First-principles data

When Y2Cu2Se (P-6m2) is calculated with DFT-r2SCAN, the formation energy from the elements is -0.95 eV/atom.
We ran DFT-PBEsol on Y3Ni2AuAl3 (P-62m) and found that its formation energy from the elements is -0.65 eV/atom.
We ran rev-vdW-DF2 on Mg3CdSn2S6 (P4mm) and found that its formation energy from the elements is -0.76 eV/atom.
We ran PET-MAD-S 1.6 (machine-learned potential) on TiMo3Ge8 (Pm) and found that its formation energy from the elements is -0.18 eV/atom.